Calculated properties

| Compound | Space group | System | Functional | Remark | Result |
|---|---|---|---|---|---|
| hafnium zirconate | No. 7 | Va_O-H_i associate, on the O site with 2 Hf + 1 Zr neighbours at a mean 2.11 Å, net spin 0 μB at charge +3 and 1 μB at charge +2 | HISS | one charge is never the lowest (negative U); the pair isn't bound at some charges | mass-weighted displacement ΔQ between the charge states (+3/+2) 3.60 amu^½ Å; largest displacement of an atom between the charge states (+3/+2) 0.23 Å |
| amorphous SiO2 on amorphous InGaZnO4 (model 2) | - | Zn atom (bonded to 4 O at 1.93 to 2.12 Å; 1.9 Å from the defect's centre; 2.1 Å into the amorphous InGaZnO4 from the interface) at N on O's site with added H (charge +5; spin moment 1 μB; 0.9 Å into the amorphous InGaZnO4 from the interface) in a stack | r²SCAN ΔSCF on HSE06 geometries | atoms' shifts narrowly missed their lab check; one small model of the interface; the mean of any spin-split line; includes a wider rearrangement of the stack; an unsure alignment; atoms move off their sites | core-level Zn 2p binding-energy shift (relative to the mean line inside the amorphous InGaZnO4 without the defect) 1.98 eV |
| gas-phase dissociative ionization e⁻ + SeMePh → SePh⁺ + CH3 + 2 e⁻ | - | - | r²SCAN-D4//ωB97X-D3(BJ) | not checked against measurements | thermochemical threshold energy at 0 K 10.42 eV |
| gaseous GaCl(OH)2 | - | name: chlorodihydroxogallium | binary-encounter-Bethe (BEB) theory on G0W0 levels//ωB97X-D3(BJ) | this method missed its lab check | peak total electron-impact ionization cross section 9.75 Å² |
| gas-phase TS for protolytic formation of HfCl4 from HfCl3F and HCl with release of HF | - | singlet path | ωB97X-D3(BJ) | - | magnitude of the imaginary frequency 474 cm-1; total Hirshfeld charge on the first reactant's atoms -0.04 e |
| adsorbate-free Si(111) (2×2) surface with adatoms and rest atoms | - | Al atom (in C2H6Al; bonded to 2 C, and to 2 Si of the surface) of reacted AlMe3 (split into C2H6Al (on Si) and CH3 (on Si)), coverage 0.65 per nm² | HSE06 ΔSCF on r²SCAN+rVV10 geometries | not checked against measurements; the real surface's full reconstruction is left out; other products may be lower | core-level Al 2p3/2 binding-energy shift (relative to Al bonded to 3 C in gaseous AlMe3) -2.51 eV |
| orthorhombic rhodium monosilicide | No. 62 | vacancy-assisted molybdenum migration, on Rh's site, paired with a vacancy of Rh, axes b < a < c | r2SCAN meta-GGA | - | Bader charge of Mo (in the lowest state) 0.37 e; magnetic moment of Mo (in the lowest state) 0.67 μB; relaxation volume (in the lowest state) -0.3 Å³; shortest Mo-Si distance (in the lowest state) 2.43 Å; shortest Mo-Rh distance (in the lowest state) 2.82 Å |
| Al(C2H5)3 adsorbed on Al-terminated θ-CuAl2(001) precovered with 1.1 iPr-amd per nm² | - | 1.83 nm² cell, iPr-amd: N,N'-diisopropylacetamidinate | rev-vdW-DF2 | this method missed its lab check on clean surfaces; the surface itself rearranges; the layer rearranges into a higher form than its reference, and a lower one may exist | adsorption energy (negative if bound) -1.16 eV |
| a-GaZnO (Ga:Zn = 1:2) | - | O atom (bonded to 1 Ga and 3 Zn at 1.86 to 2.13 Å), defect-free, quenched sample 3 | r2SCAN meta-GGA | such values missed their lab check; a learned potential made the glass | quadrupole coupling C_Q of ¹⁷O 2.71 MHz; field-gradient asymmetry η 0.79 |
| the gas-phase abstraction VCl4 + CH3 → VCl3 + CH3Cl | - | - | CCSD(T)//ωB97X-D3(BJ) | the same calculation in ωB97M-V missed its lab check on transition metals' reaction enthalpies | reaction enthalpy at 298 K -38.4 kJ/mol |
| the gas-phase dissociative ionization e⁻ + SePh2 → SePh + Ph⁺ + 2 e⁻ | - | - | r²SCAN-D4//ωB97X-D3(BJ) | not checked against measurements | thermochemical threshold energy at 0 K 11.09 eV |
| hexagonal molybdenum(IV) selenide | No. 194 | mode I cleavage on (0001), 2H polytype, cut between atomic planes 3.24 Å apart, with Se outermost on both sides | optB88-vdW on rescaled r²SCAN+rVV10 geometries | not checked against measurements | relaxed work of separation (both faces together, in the 1×1 cell) 0.367 J/m²; rigid work of separation (both faces together, unrelaxed) 0.367 J/m²; peak traction (in rigid separation, estimated at r2SCAN+rVV10's peak opening) 1.56 GPa |
| cubic scandium mononitride | No. 225 | in tension along [111], other stresses relaxed | r2SCAN meta-GGA | - | strain energy (at 1% tensile strain) 1.4 meV/atom; strain energy (at 2.5% tensile strain) 9.2 meV/atom; strain energy (at 5% tensile strain) 36.7 meV/atom; strain energy (at 7.5% tensile strain) 81.9 meV/atom |
| N on Si's site near the interface of HfO2 on Si(001) | - | 1.8 Å into the Si from interface 1, the upper (001) face of Si against HfO2 | r2SCAN meta-GGA | one site in one model; a metastable level in HSE06; includes a wider rearrangement of the stack; its rebonding leaves an atom further out short of a bond; the same calculation in HSE06 missed its lab check | transition level above valence band of Si (-2/-3) 0.62 eV |
| HfO2 | Pca21 | Y on Hf's site next to Y on Hf's site, charge -1, spin 1/2, about C1 symmetry, nucleus: Y with 8 O at 2.15 to 3.02 Å, part of the defect, 2.38 Å from the atom with the most spin | DD-PBE0 on HSE06 geometries | this charge is never the stable one; the electron may be partly the host's own | net spin on the atom (in its Voronoi cell) -0.002 electrons |
| cubic niobium metal | No. 229 | in shear on (112) along [11-1], other stresses relaxed | RPBE | past the first instability in r2SCAN | true shear stress (at 31.5% shear strain) 11.9 GPa; true shear stress (at 35% shear strain) 12.7 GPa; true shear stress (at 38.5% shear strain) 13.2 GPa; true shear stress (at 42% shear strain) 13.2 GPa; true shear stress (at 42.9% shear strain) 13.2 GPa; true shear stress (at 43.8% shear strain) 11.8 GPa |
| hydroxylated α-Al2O3(0001) surface with 15.3 bridging OH groups per nm² | - | band of the symmetric Mo-Cl stretch of Cl bonded to Mo (mixed with the motion of the slab's own bonds; skeletal bend at Mo bonded to three Cl and two O; one mode per cell) at the reacting site after the step O-MoCl4* + H2O → O-MoCl3(OH)* + HCl (earlier: MoCl5 binds at O-H and loses Cl as HCl), 1.4 nm² cell | r²SCAN+rVV10 | the product may have lower forms; less sure, as it couples to atoms that were held | share of the named motion in the band 49 % |
| o-Hf0.5Zr0.5O2 (Pca2_1) anion-doped with Se on 1.56% of the anion sublattice | - | stress-free, one quasi-random Hf16Zr16O63Se cell, uniform polarization reversal with the polar and spacer layers swapping roles | r²SCAN+rVV10 | - | mean travel of the anions relative to the cations 0.545 Å; effective charge of an anion over its travel -1.96 e |
| hydrogen-occupied oxygen vacancy (one H) in a-In-Sn-Zn-O, metal atomic ratio In:Sn:Zn = 4:1:1 | - | charge 0, with H bonded to Sn at 2.02 Å, In at 2.18 Å, and 2.85 Å from the nearest O | r2SCAN meta-GGA | a learned potential made the glass | Bader charge of H -0.45 e |
| a-InGaO (In:Ga = 1:2) | - | In atom (neighbours O at 2.12, 2.12, 2.15, 2.20, 2.23 and 2.38 Å; nearest metal Ga at 3.07 Å; 2.59 Å from the defect) at interstitial H (charge +1; as a hydroxyl; nearest metals Ga at 2.4 Å, Ga at 2.5 Å, In at 2.6 Å, Ga at 2.9 Å and In at 3.3 Å) | HSE06 ΔSCF on r²SCAN geometries | not checked against measurements; a learned potential made the glass; includes a lasting rearrangement of the glass; without the cell's charged background, about 0.2 eV higher per unit of positive charge | core-level In 3d binding-energy shift (relative to its element's mean in the defect-free film) -0.22 eV |
| CCHN adsorbed on the Co/Si-terminated CoSi2(110) surface | - | - | optB88-vdW//rev-vdW-DF2 | the same calculation in rev-vdW-DF2 missed its lab check | formation energy (against CH4(g), NH3(g) and H2(g)) 2.88 eV |
| amorphous In-Ga-Zn-O (In:Ga:Zn = 3:2:1) | - | Ga atom (bonded to 5 O; 2.38 Å from the defect) at an O vacancy with two H 2.1 and 4.1 Å away (charge +2; as one H on metal and a hydroxyl; the missing O was bonded to 1 In and 2 Ga; the metals nearest to the vacant site are Ga at 2.4 Å, In at 2.5 Å, Ga at 2.6 Å, In at 3.2 Å and In at 3.3 Å) | r2SCAN meta-GGA | not checked against measurements; a learned potential made the glass; without the cell's charged background, about 0.2 eV higher per unit of positive charge; with the core hole its sign may differ | initial-state Ga 1s binding-energy shift (relative to its element's mean in the defect-free film) 0.33 eV; initial-state Ga 1s binding-energy shift (relative to the same atom without the defect) 0.28 eV |
| BPSG with an atomic ratio B:P:Si = 3:2:14 (modeled as Si28B6P4O75) | - | reaction P=O + H2 → P(H)-OH of one molecule with one P=O bond, at one 1.45 Å bond picked as typical, with the attacked P bonded to O at 1.45, O at 1.57, O at 1.57 and O at 1.58 Å, and the double bond's O to 1 P | PBE0-D3(BJ) on r²SCAN+rVV10 geometries | not checked against measurements; the glass is a bond-switching model | energy of the molecule beside the bond before it reacts (relative to the free gas and the empty glass) -0.11 eV |
| amorphous In-Ga-Zn-O (In:Ga:Zn = 1:4:1) | - | O atom (bonded to 3 Ga; 2.81 Å from the defect) at an O vacancy (charge +2; the missing O was bonded to 1 In and 2 Ga; nearest metals Ga at 2.1 Å, In at 2.1 Å, Ga at 2.6 Å, Ga at 3.0 Å and In at 3.5 Å) | LAK on r²SCAN geometries | such values missed their lab check; a learned potential made the glass | quadrupole coupling C_Q of ¹⁷O 4.63 MHz |